PtSSe, isolated sheet | DFT (LDA) | calculated Eg 1.46 eV
ordered Cd0.5Hg0.5Te (space group P2, #3), superlattice, 2/2 stacking | DFT (LDA) | calculated Eg 0.24 eV